{"compound": "HfTa2SiC4", "space_group": "R3m", "method": "PBEsol", "remark": "doubtful: the average over energy may be far from the value at the Fermi level itself, and can even change the other way", "density of states within about 0.2 eV of the Fermi level [states/eV per atom]": 0.185}
{"compound": "V₆WMo", "space_group": "P4/mmm, tetragonal", "method": "r2SCAN", "density of states within about 0.2 eV of the Fermi level [states/eV per atom]": 1.393}
{"compound": "Nb₂Co", "space_group": "P-3m1, trigonal", "system": "in the unit cell of Nb₂Ru", "method": "vdW-DF-C09", "density of states within about 0.2 eV of the Fermi level [states/eV per atom]": 0.966, "spin polarisation near the Fermi level [%]": 32.33, "largest spin moment on one atom [μB]": 1.050}
{"compound": "Ti₃CrN₄", "space_group": "R-3m, rhombohedral", "method": "r2SCAN", "density of states within about 0.2 eV of the Fermi level [states/eV per atom]": 0.332, "spin polarisation near the Fermi level [%]": -21.10, "largest spin moment on one atom [μB]": 2.499}
{"compound": "In₃Al₂N₄As", "space_group": "Imm2, orthorhombic", "system": "(001) biaxial strain, ε = -0.8%", "method": "GAM", "density of states within about 0.2 eV of the Fermi level [states/eV per atom]": 0.083, "energy relative to the unstrained cell [meV/atom]": 1.050, "mean in-plane stress, positive in tension [GPa]": -1.147}
{"compound": "Ga₂As₂Se₃Te₃", "space_group": "P2/m, monoclinic", "system": "+1% [010] uniaxial strain", "method": "PBEsol", "density of states within about 0.2 eV of the Fermi level [states/eV per atom]": 0.296}
{"compound": "layered perovskite Sr₂VO₄", "system": "(001) biaxial strain, ε = -1.5%", "method": "PBEsol", "density of states within about 0.2 eV of the Fermi level [states/eV per atom]": 0.267, "spin polarisation near the Fermi level [%]": 80.40, "largest spin moment on one atom [μB]": 0.767, "energy relative to the unstrained cell [meV/atom]": 5.658, "mean in-plane stress, positive in tension [GPa]": -4.890}
{"compound": "Hg₃Cd₂Te₅", "space_group": "R-3m, rhombohedral", "system": "in the unit cell of Hg₃Zn₂Te₅", "method": "SG4", "remark": "doubtful: the k-mesh, or the interpolation on it, may be too coarse", "density of states within about 0.2 eV of the Fermi level [states/eV per atom]": 0.461}
{"compound": "Mn₂FePtNi₂", "space_group": "P4mm, tetragonal", "method": "r2SCAN", "density of states within about 0.2 eV of the Fermi level [states/eV per atom]": 0.535, "spin polarisation near the Fermi level [%]": -47.47, "largest spin moment on one atom [μB]": 3.905}
{"compound": "ScZr₅", "space_group": "Cm, monoclinic", "system": "pressurized to 1 GPa", "method": "PBEsol", "remark": "doubtful: the average over energy may be far from the value at the Fermi level itself, and can even change the other way", "density of states within about 0.2 eV of the Fermi level [states/eV per atom]": 0.767}
{"compound": "Mg₆Rh₂Pt", "space_group": "P-3m1, trigonal", "system": "(0001) biaxial strain, ε = -1%", "method": "LDA", "density of states within about 0.2 eV of the Fermi level [states/eV per atom]": 0.296}
{"compound": "YCoIr₄", "space_group": "Cmmm, orthorhombic", "system": "pressurized to 5 GPa", "method": "PBEsol", "density of states within about 0.2 eV of the Fermi level [states/eV per atom]": 1.298}
{"compound": "W3Si2", "space_group": "P4/mbm", "system": "+1% biaxial strain in the (001) plane", "method": "r2SCAN", "density of states within about 0.2 eV of the Fermi level [states/eV per atom]": 0.468, "energy relative to the unstrained cell [meV/atom]": 3.265, "mean in-plane stress, positive in tension [GPa]": 3.410}
{"compound": "Sr₄Cd₃Ga", "space_group": "Pmm2, orthorhombic", "method": "r2SCAN", "density of states within about 0.2 eV of the Fermi level [states/eV per atom]": 0.832, "shear modulus (Hill average) [GPa]": 11.43, "Young's modulus (Hill average) [GPa]": 29.99, "Poisson's ratio (Hill average)": 0.312, "longitudinal speed of sound in a polycrystal [km/s]": 3.016, "transverse speed of sound in a polycrystal [km/s]": 1.576}
{"compound": "PbZn₄Te₅", "space_group": "R-3m, rhombohedral", "method": "LDA", "remark": "doubtful", "density of states within about 0.2 eV of the Fermi level [states/eV per atom]": 0.303}
{"compound": "ScPt₂Ag", "space_group": "P4/mmm, tetragonal", "method": "LDA", "density of states within about 0.2 eV of the Fermi level [states/eV per atom]": 0.175, "mean Fermi velocity [10⁵ m/s]": 4.977}
{"compound": "TiVNbN3", "space_group": "P3m1", "system": "on the lattice of TiVCrN3", "method": "PBEsol", "remark": "doubtful", "density of states within about 0.2 eV of the Fermi level [states/eV per atom]": 0.529}
{"compound": "A7 P", "system": "+0.5% [1-100] uniaxial strain", "method": "LDA", "density of states within about 0.2 eV of the Fermi level [states/eV per atom]": 0.180, "mean Fermi velocity [10⁵ m/s]": 6.319}
{"compound": "Sr2ZnBN3", "space_group": "P4/mmm", "method": "optB88-vdW", "density of states within about 0.2 eV of the Fermi level [states/eV per atom]": 0.094}
{"compound": "Nd2FeCoO6", "space_group": "P4/mmm", "system": "at 15 GPa", "method": "PBEsol", "remark": "doubtful: the cells may be in different spin or electronic states, so their differences needn't come from the stated change", "density of states within about 0.2 eV of the Fermi level [states/eV per atom]": 1.103, "spin polarisation near the Fermi level [%]": 28.51}
{"compound": "TiCu2Al", "space_group": "P63/mmc", "method": "PBEsol", "density of states within about 0.2 eV of the Fermi level [states/eV per atom]": 0.434}
{"compound": "ScPtAuCu", "space_group": "Pmmm", "method": "HSE12s", "density of states within about 0.2 eV of the Fermi level [states/eV per atom]": 0.484, "mean Fermi velocity [10⁵ m/s]": 5.397}
{"compound": "Co₂Pt₂Ni", "space_group": "Imm2, orthorhombic", "method": "TM", "density of states within about 0.2 eV of the Fermi level [states/eV per atom]": 1.035, "spin polarisation near the Fermi level [%]": -64.47, "largest spin moment on one atom [μB]": 1.870}
{"compound": "Sc₃CoCd", "space_group": "P6₃/mmc, hexagonal", "method": "vdW-DF-cx", "density of states within about 0.2 eV of the Fermi level [states/eV per atom]": 1.237}
{"compound": "Ca₂MgNi₄Al₃", "space_group": "P-4m2, tetragonal", "method": "WC", "density of states within about 0.2 eV of the Fermi level [states/eV per atom]": 0.574}
{"compound": "Ta₄CrC₄", "space_group": "I4/m, tetragonal", "method": "r2SCAN", "remark": "doubtful: a missing or small moment may come from starting with too little spin, or none", "density of states within about 0.2 eV of the Fermi level [states/eV per atom]": 0.323}
{"compound": "Al₅N₃PBi", "space_group": "R3m, rhombohedral", "method": "r2SCAN", "density of states within about 0.2 eV of the Fermi level [states/eV per atom]": 0.162}
{"compound": "NiAl₃", "space_group": "P6₃/mmc, hexagonal", "method": "HSE03", "density of states within about 0.2 eV of the Fermi level [states/eV per atom]": 0.361}
{"compound": "Hf₃In₂", "space_group": "R-3m, rhombohedral", "system": "pressurized to 2 GPa", "method": "SCAN+rVV10", "density of states within about 0.2 eV of the Fermi level [states/eV per atom]": 0.890}
{"compound": "Pd₂Cu₂Ag₃", "space_group": "Cm, monoclinic", "method": "PBEsol", "density of states within about 0.2 eV of the Fermi level [states/eV per atom]": 0.291}
{"compound": "NbMoN₂", "space_group": "R-3m, rhombohedral", "system": "pressurized to 3 GPa", "method": "PBEsol", "density of states within about 0.2 eV of the Fermi level [states/eV per atom]": 0.633, "mean Fermi velocity [10⁵ m/s]": 5.586}
{"compound": "Ag₂AuSb₄", "space_group": "C2/m, monoclinic", "method": "LDA (VWN)", "density of states within about 0.2 eV of the Fermi level [states/eV per atom]": 0.489}